{"formula": "orthorhombic SnV2W3", "sg": "Cmmm, #65", "xc": "PET-MAD-S 1.6 (machine-learned potential)", "polycrystalline transverse sound velocity [km/s]": 2.361, "elastic Debye temperature θD [K]": 315.3}
{"formula": "orthorhombic Cs2S2Se", "sg": "Cmc2_1, #36", "xc": "PBEsol", "cell volume per atom [Å³ per atom]": 33.2}
{"formula": "MgScNi", "case": "(001) film, about 8 Å thick (on the ordered crystal's own axes)", "xc": "r2SCAN", "N(E) within ~0.2 eV of EF [states/eV per atom]": 0.835}
{"formula": "AgAlO2", "sg": "P63/mmc", "case": "Pb substituting for Ag, 1 in 8", "xc": "PET-OMAD-S (machine-learned potential)", "ΔE_sub [eV]": 0.38}
{"formula": "tetragonal CaSr2", "sg": "I4/mmm, #139", "xc": "BEEF-vdW", "remark": "doubtful: it includes the strain energy of another functional's geometry", "ΔHf [eV atom⁻¹]": 0.01}
{"formula": "tetragonal Al3La2Pd4Si", "sg": "P-4m2, #115", "case": "indium incorporated on the palladium sublattice (site 2 of 3), 1 in 16", "xc": "HSE06", "N(E) within ~0.4 eV of EF [states/eV per atom]": 0.486}
{"formula": "monoclinic Al2Ga2P3Sb", "sg": "Pm, #6", "case": "tellurium incorporated on the antimony sublattice, 1 in 4", "xc": "HSE06", "calculated largest Eg near the Fermi energy [eV]": 1.154, "calculated HOMO-LUMO energy gap ΔEHL [eV]": 0.000}
{"formula": "trigonal CdMgS2", "sg": "P3m1, #156", "case": "indium incorporated on the cadmium sublattice (site 2 of 3), 1 in 9", "xc": "r2SCAN", "ΔE_sub [eV]": 1.26}
{"formula": "monoclinic Cd2PbSeTe2(010) surface", "sg": "Cm, #8", "case": "4.5 Å film", "xc": "LDA", "remark": "doubtful: it includes the strain energy of another functional's geometry", "surface formation energy [J/m^2]": 0.29}
{"formula": "triclinic Al2AsGa2N3", "sg": "P1, #1", "xc": "SCAN+rVV10", "N(E) within ~0.4 eV of EF [states/eV per atom]": 0.043}
{"formula": "hexagonal Mn5Rh", "sg": "P-62m, #189", "xc": "SevenNet-0 (machine-learned potential)", "cell volume per atom [Å³ per atom]": 11.7}
{"formula": "tetragonal Ge4La2MnZn3", "sg": "P-4m2, #115", "xc": "HISS", "N(E) within ~0.4 eV of EF [states/eV per atom]": 0.252, "spin polarization near the Fermi level [%]": -42.73, "max. atomic spin moment ms [μ_B]": 4.326}